Computed values

Formula, System, Theory, Remark, Result
amorphous InGaZnO4 with 6.9 OH per nm², "O atom (bonded to H and C, and to Ga of the surface; donating an H bond to O) of intact adsorbed MeOH, coverage 0.86 per nm²", PBEsol ΔSCF on r2SCAN+rVV10 geometries, "its lab check passed, but had no case like this; one small patch, and a learned potential made the glass; the surface is metastable, as it has a lower form; at best metastable, as a reacted form is lower", "core-level O 1s binding energy (from the vacuum level of the adsorbate-free surface, calibrated to one measured line) 538.17 eV; core-level O 1s binding-energy shift (relative to the substrate's own line) 3.52 eV"
an O vacancy near the interface of amorphous SiO2 on amorphous InGaZnO4, 1.6 Å into the amorphous SiO2 from interface 1, r2SCAN, one site in one model; one charge is only metastable; the same calculation in HSE06 missed its lab check, transition level above valence band of amorphous InGaZnO4 (+2/0) 2.22 eV
amorphous In-Ga-Zn-O (In:Ga:Zn = 2:1:2), "H atom (neighbours Zn at 1.75 Å (which has 4 O), Zn at 1.82 Å (3 O); nearest O at 2.33 and 2.44 Å) with the most spin in its sphere at interstitial H (charge 0; as H on metal; nearest metals Zn at 1.7 Å, Zn at 1.8 Å, In at 2.9 Å, In at 3.3 Å and In at 3.5 Å)", LAK on r2SCAN geometries, a learned potential made the glass; the structure isn't a minimum in HSE06; this form is never the stable one in HSE06, net s spin on the atom (in its PAW sphere) 0.193 electrons
intermediate local minimum on the PES of the gas-phase insertion TiBr4 + SiF2 → Ti(SiBrF2)Br3, "singlet, both breaking and forming bonds present", ωB97X-D3(BJ), -, Ti-Br distance (bond that the reaction breaks) 2.66 Å; Ti-Br Mayer bond order (bond that the reaction breaks) 0.56; Ti-Si distance (bond that the reaction forms) 2.45 Å; Ti-Si Mayer bond order (bond that the reaction forms) 0.88; Si-Br distance (bond that the reaction forms) 2.30 Å; Si-Br Mayer bond order (bond that the reaction forms) 0.87
"Si(100)-(2×1) slab fully Cl-capped at the dimers, one Cl per dimer atom", "etch step (*Ge)SiCl3 + Cl(g) → *Ge• + SiCl4(g) (Cl• breaking the last Si-Ge back bond, from the Si side; once the site has reacted with 2 Cl2; Ge in place of two of the site's Si neighbours), A = 1.18 nm² per surface cell", rev-vdW-DF2//r2SCAN+rVV10, r2SCAN+rVV10 missed its lab check on barriers; includes the strain of a crowded layer; semilocal DFT tends to lower or remove radicals' barriers, activation barrier (from the adsorbed state) 0.31 eV; reverse barrier (from the adsorbed products) 4.43 eV
(110) face of bare tungsten, "ordered monolayer of the thiol C11H24S (R-SH → RS* + ½ H2, R = undecyl), Γ = 4.04 molecules nm⁻², 2/cell", rev-vdW-DF2, not checked against measurements, "reaction energy per molecule (from the uncoated surface and the gas, negative if favourable) -3.21 eV; reaction energy per area (from the uncoated surface and the gas, negative if favourable) -13.0 eV/nm²; work function of the uncoated surface 5.07 eV"
bare Co(0001), "ordered monolayer of the carboxylic acid C7H6O2 (R-COOH → RCOO* + ½ H2, R = phenyl), 3.17 molecules per nm², 1 per cell", rev-vdW-DF2, -, mean number of bonds to the surface 2 per molecule; mean bond length from the molecule's O to the surface's Co 1.96 Å
SiH2Cl2 adsorbed on bare Mo(110), "coverage 0.89 per nm², intact", r2SCAN+rVV10, "at best metastable, as a reacted form is lower in r2SCAN+rVV10", net Bader charge on the adsorbate -0.89 e; work function change on adsorption 0.19 eV
gas-phase reaction SiHCl3 → SiCl3 + H, -, ωB97M(2)//PBE0-D3(BJ), -, bond dissociation enthalpy at 298 K 388.3 kJ/mol
the reaction C2H5* → CH3* + CH2* on Ni/Si-terminated NiSi(111), -, RPBE//rev-vdW-DF2, -, activation barrier from the adsorbed reactant 2.30 eV
amorphous In-Ga-Zn oxide (In:Ga:Zn = 1:1:4), "O atom (bonded to 1 Ga and 3 Zn; 2.81 Å from the defect) at interstitial H (charge -1; as H on metal; nearest metals Zn at 1.7 Å, Zn at 1.8 Å, Zn at 2.2 Å, Zn at 2.7 Å and Zn at 2.9 Å)", r2SCAN, "not checked against measurements; a learned potential made the glass; usually not the lowest form at this charge; without the cell's charged background, about 0.2 eV higher per unit of positive charge; with the core hole its sign may differ", initial-state O 1s binding-energy shift (relative to its element's mean in the defect-free film) 0.48 eV; initial-state O 1s binding-energy shift (relative to the same atom without the defect) -0.17 eV
intermediate in the aqueous cleavage of the Si-O bond of Si(C2H5)(OH)2-OSiH3 (a cluster model of a low-k film or a silane's monolayer) by water (helped by H3PO4), "3 further explicit waters, etchant at 1 mol/L, associative path; at this point: adduct", B3LYP-D4/C-PCM, -, Si-O distance (bond to the leaving group) 1.751 Å
the aqueous equilibrium [WO(O2)2(OH)2]²⁻ + H2O2 ⇌ [WO(O2)3]²⁻ + 2 H2O, "ligand, in any protonation state: peroxide", r2SCAN-D4/SMD//B3LYP-D4 with 12 explicit outer waters, "not checked against measurements, and ωB97M-V/SMD's mean absolute error on binding constants is 1.8 log units", log10 of the equilibrium constant at 25 °C 4.9
HfO2/In-terminated InP(001), mean line of the regular P atoms inside the InP in a stack, HSE06 ΔSCF, one small model of the interface, "core-level P 2p3/2 binding energy (from the valence band maximum of InP, calibrated to one measured line) 127.66 eV"
amorphous indium-zinc oxide (1:2 In:Zn), "O atom (bonded to 3 In and 1 Zn at 2.04 to 2.25 Å), undefected host, quenched structure no. 1", r2SCAN with semicore states, such values missed their lab check; a learned potential made the glass, quadrupole coupling C_Q of ¹⁷O -2.60 MHz
monoclinic HfO2, "Si dopant on a Hf site (Si_Hf), most stable geometry for each charge state", HSE06, not checked against measurements, "relaxation volume (charge -1, Fermi level at the valence band top) 3.9 Å³; relaxation volume (charge -1, Fermi level at the conduction band bottom) 3.9 Å³"
O vacancy near the interface of SiO2 on the polar faces of 4H-SiC, "0.7 Å into the amorphous SiO2 from interface 2, the C face, (000-1), of 4H-SiC against SiO2, at a site bonded to 1 C + 1 Si", TASK, one site in one model; the same calculation in HSE06 missed its lab check, effective correlation energy U (charge 0) 4.29 eV
the gas-phase dissociative ionization e⁻ + CF3CH2OH → CF3 + CH2OH⁺ + 2 e⁻, "parent molecule: 2,2,2-trifluoroethanol", r2SCAN-D4//ωB97X-D3(BJ), -, thermochemical threshold energy at 0 K 11.46 eV
the gas-phase reaction Ga(NEtMe)3 + HF → GaF(NEtMe)2 + HNEtMe, -, CCSD(T)//PBE0-D3(BJ), not checked against measurements; the reactants first form a complex; the barrier from the reactants' complex may be much higher, "activation enthalpy at 298 K (one step, from separated reactants) -42.3 kJ/mol"
overlayer of OH on Si-terminated Mo5Si3(110), lateral cell area: 1.01 nm², r2SCAN+rVV10//rev-vdW-DF2, not checked against measurements; the surface itself rearranges, "mean formation energy per adsorbate (19.9 per nm², against H2O(g) and H2(g)) -0.56 eV"
amorphous In-Ga-Zn-O (In:Ga:Zn = 2:2:1), "O atom (bonded to 1 In and 2 Ga; 2.83 Å from the defect) at interstitial H (charge -1; as a hydroxyl; nearest metals Zn at 2.2 Å, In at 2.5 Å, In at 2.6 Å, Ga at 2.7 Å and Zn at 2.7 Å)", LAK on r2SCAN geometries, "such values missed their lab check; a learned potential made the glass; metals trap two of the electrons, and in HSE06 such forms are almost never as stable as charge +1; includes a lasting rearrangement of the glass", quadrupole coupling C_Q of ¹⁷O 5.91 MHz
gas-phase oxygen atom transfer reaction WO3 + CO → WO2 + CO2, -, r2SCAN-D4//ωB97X-D3(BJ), the same calculation in ωB97M-V missed its lab check on transition metals' reaction enthalpies; spin-contaminated, reaction enthalpy at 298 K 37.0 kJ/mol
amorphous indium-gallium oxide (3:1 In:Ga), "In atom (bonded to 6 O at 2.15 to 2.34 Å), undefected host, quenched structure no. 4", LAK on r2SCAN geometries, "such values missed their lab check, which had only other elements; a learned potential made the glass", quadrupole coupling C_Q of ¹¹⁵In -162 MHz
amorphous form of In2O3, "In atom (with a share of the trapped electrons; neighbours O at 2.15, 2.17, 2.51 and 2.52 Å; nearest metal In at 3.09 Å; 1.71 Å from the defect) at an O vacancy (charge 0; the missing O was bonded to 3 In; nearest metals In at 1.7 Å, In at 2.1 Å, In at 2.3 Å, In at 3.3 Å and In at 4.0 Å)", LAK ΔSCF on r2SCAN geometries, not checked against measurements; a learned potential made the glass; the structure isn't a minimum in HSE06; it may ionize in a larger cell, core-level In 3d binding-energy shift (relative to its element's mean in the defect-free film) -0.35 eV
antiparallel bilayer of GaS on H-MoTe2 in AbA CbbC stacking, "site order bottom to top, uppercase = anion, coherently strained layers", HSE06 on r2SCAN+rVV10 geometries, not checked against measurements, theoretical band gap 1.45 eV
gaseous AlCpCl, name: chloro(cyclopentadienyl)aluminium, CCSD(T)//ωB97X-D3(BJ), not checked against measurements, vertical ionization energy 7.09 eV; adiabatic ionization energy 5.88 eV; vertical electron affinity 0.94 eV; adiabatic electron affinity (the anion is rearranged) 1.87 eV; anion vertical detachment energy (the anion is rearranged) 3.04 eV
densified a-SiO2, "one CO molecule, most favorable site in one cell, center to nearest glass atom 2.85 Å before insertion, shortest contact after insertion 2.77 Å for C–O", r2SCAN+rVV10, not checked against measurements; the glass is a bond-switching model, "solution energy (from the free gas, negative if bound) -0.21 eV; zero-point correction to the solution energy 0.04 eV"
"stack of α-In2Se3-type Ga2Se3 (fourfold side up), α-In2Se3-type Ga2Se3 (fourfold side down) and α-In2Se3-type Ga2Se3 (fourfold side down) (bottom to top) in AcBbA BcCaB CaAbC stacking", "sites labeled bottom to top, uppercase for anions and lowercase for cations", r2SCAN+rVV10, "not checked against measurements; rough, as the gap is nearly or fully closed", share of the conduction band minimum on layer 2 from the bottom 48 %; share of the conduction band minimum on layer 3 from the bottom 3 %
the gas-phase dissociation BCl(NMe2)⁺ → B(NMe2) + Cl⁺, -, ωB97M-V//ωB97X-D3(BJ), not checked against measurements, dissociation energy at 0 K 10.36 eV
amorphous Al2O3 on an amorphous InGaZn4O7 substrate, O atom (bonded to 3 Al at 1.77 to 1.94 Å; 4.7 Å from the defect's centre; 3.6 Å into the amorphous Al2O3 from the interface) at an O vacancy with added 2 H (charge +4; 0.1 Å into the amorphous InGaZn4O7 from the interface) in a stack, HSE06 ΔSCF, atoms' shifts narrowly missed their lab check; one small model of the interface; includes a wider rearrangement of the stack; the passivant doesn't stay bonded at the defect; includes this model's interface dipole, core-level O 1s binding-energy shift (relative to the mean line inside the amorphous InGaZn4O7 without the defect) 1.35 eV
"Si0.5Ge0.5(100)-(2×1), with one Cl on each dimer atom", "etch step (*Ge)(*Si)SiCl2 + HCl(g) → (*Ge)SiCl3 + *SiH (HCl breaking the Si-Si back bond; once the site has reacted with 1 Cl2), A = 1.22 nm² per surface cell", r2SCAN+rVV10, includes the strain of a crowded layer; one random arrangement of the alloy, length of the new Si-Cl bond in the product 2.03 Å; length of the new Si-H bond in the product 1.48 Å
otherwise H-covered Ge(001)-2×1, "reaction Si2H6(g) → Si2H5* + H* (dissociative adsorption; Si2H5 goes to the Ge atom and H to the Sn atom) at the two atoms of one dimer (bare Ge and bare Sn), 2.56 nm² cell", r2SCAN+rVV10, not checked against measurements, adsorption energy before reaction (negative if bound) -0.46 eV; reaction energy (from the separated reactants to the product) -1.37 eV